Simulation summary

At the r²SCAN level, zinc blende Al0.75Sc0.25N with Mg on 4.17% of the cation sites and O on 4.17% of the anion sites (stress-free, one quasi-random Al34Sc12Mg2N46O2 cell) (remark: not checked against measurements) shows an energy relative to the wurtzite phase of 104.1 meV per formula unit.
According to ωB97M-V/C-PCM//B3LYP-D4, the aqueous cleavage of the Si-O bond of Si(OH)3-OCH3 (a cluster model of deposited SiO2) by OH⁻ (3 further explicit waters, etchant at 1 mol/L, associative path) (remark: this method missed its lab check) has a Gibbs energy of the reactant complex relative to the separated reactants (25 °C) of -12.5 kJ/mol, a Gibbs energy of the first transition state relative to the separated reactants (Si-O forms, 25 °C) of 33.7 kJ/mol, a Gibbs energy of the intermediate relative to the separated reactants (adduct, 25 °C) of 9.4 kJ/mol, a Gibbs energy of the second transition state relative to the separated reactants (Si-O breaks, 25 °C) of 32.1 kJ/mol and a Gibbs energy of the product complex relative to the separated reactants (25 °C) of -14.7 kJ/mol.
According to B2GP-PLYP-D3(BJ)//ωB97X-D3(BJ), the reaction CCl3I(g) + e⁻ → CCl3(g) + I⁻(g) (remark: not checked against measurements) has a thermochemical threshold energy at 0 K of -1.31 eV.
At the r²SCAN level, a Zn atom (bonded to 4 O; 3.18 Å from the defect) at an O vacancy (charge 0; the missing O was bonded to 1 In, 1 Ga and 2 Zn; nearest metals Ga at 1.8 Å, In at 2.3 Å, Zn at 2.5 Å, Zn at 2.5 Å and Zn at 3.2 Å) in amorphous InGaZnO4 (remark: such values missed their lab check; a learned potential made the glass) shows a quadrupole coupling C_Q of ⁶⁷Zn of 15.4 MHz and a field-gradient asymmetry η of 0.51.
According to r²SCAN, a pair made of Ga-site Mn and a H interstitial in GaN (charge 0, C3v symmetry, local vibrational mode: the 2nd highest of 3, a bend or wag of H across its bond to N, 2-fold degenerate) (remark: may lie within the host's longitudinal optical band) has a share of the mode's kinetic energy (on the defect's H) of 0.42 and a share of the mode's kinetic energy (on an N 1.02 Å from the defect's H) of 0.28.
At the RPBE level, volume diffusion of H in BCC Mo (remark: the same calculation in r2SCAN missed its lab check) shows an activation energy including any defect formation of 0.16 eV.
According to harmonic transition-state theory on RPBE//rev-vdW-DF2, the reaction Ni(iPr-dad)2* → Ni(CH3CH(CH3)NCHCHNC(CH3)CH3)(iPr-dad)* + H* on Ni/Si-terminated NiSi(111) precovered with 13.0 Si per nm² (1.54 nm² cell, iPr-dad: 1,4-diisopropyl-1,4-diazabutadiene) (remark: the surface itself rearranges; the search may have missed a lower arrangement of the layer) has a log10 of the backward rate constant in s⁻¹ (300 °C, per site at unit coverages) of -2.2.
According to HSE06 ΔSCF on r²SCAN+rVV10 geometries, bare Si0.5Ge0.5(100), with buckled dimers (p(2×2)) (remark: one random arrangement of the alloy; a 3p hole stands in for the 3d one) has a core-level Ge 3d5/2 binding energy (interior line, about 4 Å deep, from the vacuum level, calibrated to one measured line) of 33.94 eV.
At the r²SCAN level, Pt diffusion by exchange with a vacancy in HfN (space group #225) (on Hf's site, paired with a vacancy of Hf, rich limits set by the pure elements or spontaneous vacancies, ignoring other compounds) (remark: this method missed its lab check; diffusion in real samples may be far faster) shows an activation energy of diffusion with equilibrium vacancies (Hf-rich) of 3.83 eV and an activation energy of diffusion with equilibrium vacancies (N-rich) of 2.95 eV.
At the LAK level, YAg2 (space group #139) (r2SCAN structure) shows a ballistic conductance per area (across the (001) plane) of 0.426 ×10¹⁵ S/m², a ballistic conductance per area (across the (100) plane) of 0.436 ×10¹⁵ S/m², a ballistic conductance per area (across the (110) plane) of 0.462 ×10¹⁵ S/m², a ballistic conductance per area (across the (101) plane) of 0.445 ×10¹⁵ S/m² and a ballistic conductance per area (across the (111) plane) of 0.460 ×10¹⁵ S/m².
At the HSE06 on r²SCAN+rVV10 geometries level, antipolar orthorhombic (Pbca) HfO2 with Sn on 18.8% of the cation sites (stress-free, one quasi-random Hf26Sn6O64 cell) (remark: not checked against measurements) shows a highest filled level relative to the polar Pca21 phase's (aligned at the anions) of -0.11 eV and a lowest empty level relative to the polar Pca21 phase's (aligned at the anions) of -0.10 eV.
At the harmonic transition-state theory on rev-vdW-DF2 level, *CH2CO + *O → *CHCO + *OH on Ru(10-15) (remark: this method missed its lab check on barriers; a lower path, on which other bonds change too, may exist) shows a log10 of the forward rate constant in s⁻¹ (200 °C, per site at unit coverages) of -3.6, a log10 of the forward rate constant in s⁻¹ (300 °C, per site at unit coverages) of -0.7, a log10 of the forward rate constant in s⁻¹ (400 °C, per site at unit coverages) of 1.4 and a log10 of the backward rate constant in s⁻¹ (300 °C, per site at unit coverages) of -1.4.
According to r²SCAN+rVV10, Hf0.5Zr0.5O2:Y (Pca2₁, 6.25% cation-site substitution, 1.56% of O sites vacant for charge balance) ((111) film at +1% biaxial strain, one quasi-random Hf15Zr15Y2O63 cell, lowest unconstrained path found for polarization reversal in 32 formula units) has a volume per cation site (at the transition state) of 34.01 Å³ and a theoretical band gap (at the transition state) of 4.21 eV.
According to r²SCAN+rVV10//rev-vdW-DF2, an adlayer of RuCp on Al-terminated RuAl(100) (1.61 nm² cell) (remark: not checked against measurements; a forced packing, past saturation) has a mean formation energy per adsorbate (5.0 per nm², against Ru(s), CH4(g) and H2(g)) of 6.48 eV.
At the r²SCAN+rVV10//rev-vdW-DF2 level, Nb(CH2)(CH3) on the Si-terminated (10-12) surface of NbSi2 (remark: the same calculation in rev-vdW-DF2 missed its lab check) shows a formation energy (against Nb(s), CH4(g) and H2(g)) of 0.61 eV.
According to RPBE + Boltzmann transport with electron-phonon scattering, CsCl-type CaPd (space group Pm-3m) (remark: the same calculation in r2SCAN missed its lab check on Hall coefficients for a constant mean free path) has an ordinary weak-field Hall coefficient at 295 K (negative if electron-like) of -3.56 ×10⁻¹⁰ m³/C and a phonon-limited Hall mobility at 295 K of 45 cm²/(V s).
According to rev-vdW-DF2//r²SCAN+rVV10, the reaction O-H* + HfCp2Cl2 → O-Hf(C5H5)Cl2* + CpH (HfCp2Cl2 = dichlorobis(cyclopentadienyl)hafnium) at a full inhibitor layer of butanethiol (bound by BuSH + OH* → C4H9S* + H2O; 3.3 per nm²), less one molecule per cell, on a-HfO2 (6.7 OH/nm²) (1.19 nm² cell) (remark: not checked against measurements; from a constrained structure, not a true saddle; one patch of a glass that a learned potential made) has a transition-state energy (relative to the separated reactants) of 0.46 eV, an activation barrier (from the adsorbed state) of 1.23 eV and a shift of the transition-state energy by the inhibitor (inhibited less uninhibited surface, each at its best site) of 0.88 eV.
At the B2GP-PLYP-D3(BJ)//ωB97X-D3(BJ) level, GeI(g) + e⁻ → Ge(g) + I⁻(g) (remark: not checked against measurements; an atom's spin-orbit lowering may be too small) shows a thermochemical threshold energy at 0 K of 0.00 eV.
According to ωB97M-V/SMD//B3LYP-D4, HF attack on the germanium model cluster Ge(GeH3)2F-GeH3 with Ge–Ge bond rupture in aqueous solution (3 further explicit waters, etchant at 1 mol/L, direct path with no adduct) (remark: this method missed its lab check; ωB97M-V's barriers for Ge and SiGe are far above those from measured etch rates) has a Gibbs energy barrier at 25 °C (largest rise from the reactants or any minimum reached first) of 145.7 kJ/mol, a log10 of the Eyring rate per bond in s⁻¹ (25 °C, 1 mol/L of etchant) of -12.7 and a log10 of the second-order Eyring rate constant per bond in L mol⁻¹ s⁻¹ (25 °C, dilute limit) of -12.7.
According to PBE0-D3(BJ), the gas-phase reaction SnH3(hmds) → SnH2 + SiMe3(NHSiMe3) (hmds: bis(trimethylsilyl)amido) has a magnitude of the transition state's imaginary frequency of 1378 cm-1, a Sn-H distance in the transition state (breaking bond) of 1.758 Å, a Sn-N distance in the transition state (breaking bond) of 2.238 Å and a N-H distance in the transition state (forming bond) of 1.602 Å.
According to r²SCAN+rVV10 on r²SCAN geometries, (111) cleavage through a layer of substitutional Ti on Cu sites in Cu (space group #225) (4.52 Ti per nm² or 1 per 4 primitive cells of the plane, neutral cell, cut between atomic planes 2.06 Å apart) (remark: the same calculation in r2SCAN missed its lab check) has a change in the relaxed work of separation per Ti atom (its segregation energy from the crystal to the new surface, negative if it embrittles) of -0.14 eV and a relative change in the relaxed work of separation (from the pure crystal's) of -2.8 %.
According to r²SCAN+rVV10, pseudomorphic Rh on Os(0001) (2 monolayers) has a work function of 5.21 eV, a shortest distance from the first layer to substrate Os of 2.66 Å, a Bader charge per atom of the first layer of 0.02 e, a magnitude of the top layer's Hirshfeld spin moment per atom of 0.00 μB and a top layer's d-band centre relative to the Fermi level of -1.70 eV.
According to optB88-vdW//rev-vdW-DF2, the reaction O2* → 2 O* on Ir(111) precovered with 1.9 (MeCp) per nm² (1.61 nm² cell) (remark: the same calculation in rev-vdW-DF2 missed its lab check on clean surfaces' barriers) has an activation barrier from the adsorbed reactant of 0.06 eV and a reverse activation barrier from the separately adsorbed products of 2.32 eV.
At the HSE06 ΔSCF on r²SCAN+rVV10 geometries level, an N atom (in C2H7GaN; bonded to 2 H and Ga; accepting 2 H bonds from N, donating an H bond to N) of the adsorbed product of the step N-GaEt2* + NH3 → N-GaEt(NH2)* + C2H6 (earlier: GaEt3 binds at N-H and loses Et as C2H6) on (0001) surface of β-Si3N4 with NH2 and NH coverages of 6.0 and 6.0 nm⁻² (coverage 0.67 per nm²) (remark: not checked against measurements; the product may have lower forms) shows a core-level N 1s binding-energy shift (relative to N bonded to 3 H in gaseous NH3) of -4.29 eV.